At the r2SCAN+rVV10 level, Ag4SnTe5 (I4/m) shows a wavelength (dip in reflectance) of 460 nm and a reflectance (dip in reflectance) of 32 %.
According to r2SCAN+U, Hg2CrPaO6 (R-3) has a nearest neighbours (Cr–O) of 2.00 Å, a nearest neighbours (Pa–O) of 2.19 Å and a nearest neighbours (Hg–O) of 2.22 Å.
At the r²SCAN level, the 193Ir Mössbauer parameters of In7IrTaO8 (F-43m) shows an isomer shift against Ir metal (Ir) of -0.59 mm/s and a quadrupole splitting (Ir) of 0.00 mm/s.
According to r²SCAN, CaAu11Al (C2/m) has a resistivity times mean free path along worst axis of 21.8 ×10⁻¹⁶ Ω m².
At the r²SCAN level, Mo3Pd2N (P4132) shows a quadrupole coupling size (N) of 0.167 MHz and a highest NQR line (N) of 0.125 MHz.
According to r²SCAN, AgPS2 (C2/c) has an energy above hull of 80 meV/atom, a cohesive energy of 3.21 eV/atom and a density of 3.78 g/cm³.
According to HSE06, C7H7NO4 (Pna21) has a computed band gap of 3.11 eV.
At the r2SCAN+U level, LaCeTi2O6 (Pmn21) shows a net moment of 0.30 μB per atom.
According to r²SCAN, SrRhGa2 (Pnma) has a unscreened plasma energy of free electrons of 1.96 eV, a least unscreened plasma energy over polarisations of 1.49 eV, a lowest plasmon of 13.42 eV, a plasmonic quality −ε1/ε2 at 633 nm of 0.10, a sunlight absorbed by an opaque piece of 47 % and a daylight through a 10 nm film of 28 %.
At the r²SCAN level, YPt2Zn5 (Immm) shows an electrons per atom (filled shells, Y 4d) of 2.3, a band centre from the Fermi level (filled shells, Y 4d) of -2.51 eV, an electrons per atom (filled shells, Pt 5d) of 9.3, a band centre from the Fermi level (filled shells, Pt 5d) of -3.52 eV, an electrons per atom (filled shells, Zn 3d) of 10 and a band centre from the Fermi level (filled shells, Zn 3d) of -7.43 eV.
At the r2SCAN+SOC level, MgCo2Al (P4/mmm) shows an orbital moments (spins along c, Co) of 0.076 μB and an orbital moments (spins along a, Co) of 0.049 μB.
According to r²SCAN, La5Si3 (I4/mcm) has a mean Bader basin volume (La) of 25.9 Å³ and a mean Bader basin volume (Si) of 32.7 Å³.